Simulation summary

* Ca2SrTi3O9 (space group Amm2), -1.5% uniaxial strain along [100]: rigid-ion Morse (force field) (remark: doubtful) E(ε) − E(0) 1.744 meV per atom, uniaxial stress σ (positive in tension) -3.231 GPa
* YSc4In3N8 (space group Pm), +1% biaxial strain in the (001) plane: DFT (PBEsol) lattice constant a 5.687 Å, lattice constant b 3.290 Å, length of lattice vector c 10.67 Å, mass per unit volume 6.120 g/cm3, average nearest-neighbor distance 2.267 Å, shortest center-to-vertex distance in the In coordination polyhedron 2.290 Å
* Ba2CdGeO5 (space group Pmm2), at 6 GPa: DFT (r2SCAN) volume per atom 15.8 Å3/atom
* BaNiS2 (space group P4/nmm), +2% uniaxial strain along [110]: DFT (PBEsol) avg. transverse strain εT -0.368 %
* Rb2PtC2 (space group P-3m1): DFT (r2SCAN) (remark: doubtful) hole effective mass (harmonic mean over directions) 0.425 m_e
* rutile NiF2, +3% biaxial strain in the (001) plane: DFT (PBE) (remark: doubtful) E(ε) − E(0) 5.665 meV per atom, mean biaxial stress (tension positive) 2.877 GPa
* Sn6As3I2Cl (space group C2/m): DFT (PBE) shortest center-to-vertex distance in the As coordination polyhedron 2.911 Å, maximum distance from As to its first-shell neighbors 2.966 Å
* ScTaPd6 (space group P4/mmm): PET-OMat-S (machine-learned potential) volume per atom 15.8 Å3/atom